Calculated properties

When orthorhombic NbW(010) surface in Cmmm (slab thickness = 9.1 Å) is calculated with DFT (r2SCAN), the DOS within ~0.2 eV of E<sub>F</sub> is 0.793 states/eV per atom.
We ran DFT-PBEsol on a neutral missing Sn atom (site 2 of 2) in tetragonal MoPd<sub>12</sub>Sn<sub>3</sub> in P4/mmm (32-atom simulation cell) (remark: doubtful) and found that its net spin magnetic moment per cell is 0.753 μB.
When Hg3Zn5FeSe9 in P3 (far pair) is calculated with MS-PBEl (remark: doubtful: it includes the strain energy of another functional's geometry), the pair association energy (negative favors association) is 0.073 eV.
We ran DFT (r2SCAN) on Ca-site Zr in hexagonal Ca<sub>2</sub>Mg<sub>3</sub>Ir in P6<sub>3</sub>/mmc (1/12 substitution) and found that its a is 5.933 Å, its lattice parameter c is 9.217 Å, its average bond length at the dopant site (16 nearest neighbors) is 3.332 Å and its relative variation of the volume per atom is 0.642 %.
We ran DFT-PBEsol on orthorhombic hafnium germanate(010) surface in Cmmm (slab thickness = 6.6 Å) and found that its ionization energy is 7.54 eV.
When YSi in P21/m is calculated with DFT-PBEsol, the mean atomic volume is 21.1 Å3/atom.
We ran DFT (r2SCAN) on a (11-20) film of SrIrNiZn (about 8 Å thick) and found that its DOS within ~0.2 eV of E<sub>F</sub> is 0.662 states/eV per atom.
When Sb-site Sn in triclinic ordered GaP<sub>0.75</sub>Sb<sub>0.25</sub> in P1 (1/4 substitution) is calculated with DFT (LDA) (remark: doubtful: it includes the strain energy of another functional's geometry), the substitutional energy is 0.69 eV.
When tetragonal Ti<sub>2</sub>TaZn(110) surface in P4/mmm (slab thickness = 4.5 Å) is calculated with DFT (r2SCAN), the work function Φ is 4.33 eV.
When Fe-site Cd in cubic MnZnFe<sub>4</sub>O<sub>8</sub> in F-43m (1/8 substitution) is calculated with DFT-PBEsol, the DOS within ~0.4 eV of E<sub>F</sub> is 0.647 states/eV per atom, the spin polarisation of the electronic states near the Fermi level is -76.03 %, the net spin magnetic moment per cell is 18 μB and the maximum spin magnetic moment on a single atom is 3.690 μB.
When tetragonal YNbSn(100) surface in P4/nmm (slab thickness = 6.2 Å) is calculated with rev-vdW-DF2, the work function Φ is 3.86 eV.
When a neutral Ag-on-Ga antisite defect in tetragonal Sr<sub>2</sub>AgGa in P4/mmm (32-atom simulation cell) is calculated with DFT (r2SCAN), the DOS within ~0.4 eV of E<sub>F</sub> is 0.653 states/eV per atom.
When trigonal PtAuGa<sub>2</sub> in P-3m1 is calculated with PBEsol+SOC, the DOS within ~0.4 eV of E<sub>F</sub> is 0.385 states/eV per atom.
We ran hybrid DFT (HSE06) on monoclinic Ba<sub>2</sub>ZnNAs(010) surface in P2<sub>1</sub>/m (slab thickness = 8.3 Å) and found that its calculated bandgap energy is 1.34 eV.
When hexagonal tantalum diboride is calculated with MACE-MPA-0 (machine-learned potential), the elastic stiffness coefficient c<sub>44</sub> is 287.4 GPa, the isotropic Poisson ratio (VRH) is 0.147, the isotropic aggregate V<sub>P</sub> is 6.641 km s⁻¹, the isotropic aggregate V<sub>S</sub> is 4.271 km s⁻¹ and the Debye temperature Θ<sub>D</sub> from the average sound velocity is 665.8 K. When it is measured, the Debye temperature is 545 K.
When monoclinic Ti<sub>2</sub>Se<sub>3</sub> in P2<sub>1</sub>/m is calculated with hybrid DFT (HSE06), the calculated bandgap energy is 0.00 eV.
When a neutral missing Hg atom (site 4 of 7) in monoclinic Hg<sub>7</sub>Se<sub>3</sub>Te<sub>4</sub> in Cm (42-atom simulation cell, with respect to the elemental phases) is calculated with DFT (LDA) (remark: doubtful: it includes the strain energy of another functional's geometry), the defect formation enthalpy ΔH<sub>f</sub> is 1.89 eV.
When Pd-site Y in PdCoO<sub>2</sub> delafossite (1/7 substitution) is calculated with hybrid DFT (HSE06), the DOS within ~0.4 eV of E<sub>F</sub> is 0.138 states/eV per atom.
We ran DFT (r2SCAN) on tetragonal Ba<sub>2</sub>MgGa<sub>7</sub> in P-4m2 and found that its DOS within ~0.4 eV of E<sub>F</sub> is 0.278 states/eV per atom.
We ran AM05 on Si-site Re in zinc-blende Si<sub>0.5</sub>Ge<sub>0.5</sub> (1/27 substitution) (remark: doubtful) and found that its net spin magnetic moment per cell is 0.198 μB and its maximum spin magnetic moment on a single atom is 0.100 μB.
We ran vdW-DF3-opt2 on a sheet of Hf3S4Se2 in P31m (1 layer) (remark: doubtful) and found that its ionization energy is 6.19 eV.
We ran SevenNet-l3i5 (machine-learned potential) on Ta4Hf3VC6 in P1 and found that its bulk modulus K is 222 GPa.
When rhombohedral RuCuZn<sub>2</sub>(11-20) surface in R-3m (slab thickness = 13.4 Å) is calculated with DFT-PBEsol, the DOS within ~0.2 eV of E<sub>F</sub> is 0.587 states/eV per atom.
When antifluorite dimagnesium carbide(110) surface (slab thickness = 15.3 Å) is calculated with DFT (r2SCAN), the γ<sub>surf</sub> is 1.50 J/m^2.
When triclinic KNa<sub>2</sub>YBr<sub>5</sub>Cl in P1 is calculated with DFT-PBEsol, the excess enthalpy over a mechanical mixture of R3 KNa<sub>2</sub>YCl<sub>6</sub> and R3 KNa<sub>2</sub>YBr<sub>6</sub> is -1.371 meV/atom.
When tetragonal TaRu<sub>2</sub> in I4<sub>1</sub>/amd is calculated with WC (remark: doubtful: it includes the strain energy of another functional's geometry), the enthalpy of formation is -0.23 eV atom⁻¹.
When hexagonal Mg<sub>6</sub>Y<sub>6</sub>PdPtAg<sub>2</sub>Al<sub>2</sub> in P-6 is calculated with hybrid DFT (HSE06) (remark: doubtful: it includes the strain energy of another functional's geometry), the enthalpy of formation is -0.55 eV atom⁻¹.
We ran SOGGA on tetragonal ZrPbO<sub>4</sub>(110) surface in I4<sub>1</sub>/a (slab thickness = 3.7 Å) and found that its ionization energy is 6.55 eV.
We ran DFT-PBEsol on Mn substituting for Cu (next to 6 Ag and 6 Cu) in Ag2Cu3 in P42/m (1 in 18) and found that its a is 5.958 Å, its lattice parameter c is 3.836 Å, its average bond length at the dopant site (12 nearest neighbors) is 2.699 Å and its relative variation of the volume per atom is 0.693 %.
When Ti<sub>2</sub>GaC MAX phase(10-10) surface in P6<sub>3</sub>/mmc (slab thickness = 13.2 Å) is calculated with SevenNet-l3i5 (machine-learned potential), the γ<sub>surf</sub> is 2.05 J/m^2.
When ZrPt2Se5Te in Cm is calculated with optB88-vdW, the calculated bandgap energy is 0.52 eV.
When In-site Hf in blue gold (AuIn<sub>2</sub>) (3.12% Hf-doped) is calculated with DFT-PBEsol (remark: doubtful), the DOS within ~0.4 eV of E<sub>F</sub> is 0.306 states/eV per atom.